DFT results

- ScTaMo4 (F-43m): optB88-vdW average DOS within approximately ±0.2 eV of the Fermi level 0.525 states/eV per atom
- BaZnGeSi2 (I-4m2): hybrid DFT (HSE06) (remark: doubtful: it includes the strain energy of another functional's geometry) formation energy from the elements -0.20 eV per atom
- Sc2InAlN4 (R-3m): DFT (PBEsol) directionally averaged hole effective mass (harmonic mean) 0.627 m₀, G_VRH 123.7 GPa, polycrystalline Young's modulus (Hill) 311.0 GPa, second-order elastic constant C11 407.7 GPa, second-order elastic constant C12 134.2 GPa
- ScAl5N6 (P-4m2), -1.6% biaxial strain in the (110) plane: GW (G0W0 from r2SCAN) (remark: doubtful: the result may have an error that comes from the set-up or the analysis) calculated smallest direct gap 4.187 eV
- Ba2AuO2Cl (R-3m), +2% biaxial strain in the (11-20) plane: DSH+SOC calculated smallest direct gap 5.046 eV
- AlSb, at 3 GPa: DD-RSH-CAM calculated smallest direct gap 2.445 eV; vs measured: AlSb (F-43m) at ambient pressure: smallest direct gap = 2.32 eV
- ThSe2Cl2 (C2/m): HSE06+D3(BJ) min. optical phonon freq. at Γ (imag. as negative) 37.14 1/cm
- Sn13C (I-4m2): hybrid DFT (HSE06) V/N 32.0 A^3/atom
- MoPt5 (P-62m): PET-OMAD-S (machine-learned potential) G_VRH 78.46 GPa, polycrystalline Young's modulus (Hill) 214.9 GPa, second-order elastic constant C11 400.0 GPa, second-order elastic constant C12 228.3 GPa, second-order elastic constant C13 198.9 GPa, second-order elastic constant C33 426.1 GPa
- Ti3Mo (Cmmm): DFT (r2SCAN) density 6.048 g/cm^3, nearest-neighbor distance averaged over all atoms 2.741 Å, a 6.582 Å, b 12.61 Å, unit cell dimension c 3.170 Å, average distance from the Ti site to the atoms in its nearest-neighbour shell 2.934 Å
- HfTeH2 (R3m): DFT (PBEsol) (remark: without LO-TO splitting) highest phonon wavenumber at q = 0 (without LO–TO splitting) 1296 1/cm
- Ag2CdSiS4 (Pmn21), +3.6% shear strain between [010] and [100]: PET-OMAD-S (machine-learned potential) (remark: without LO-TO splitting) highest phonon wavenumber at q = 0 (without LO–TO splitting) 511 1/cm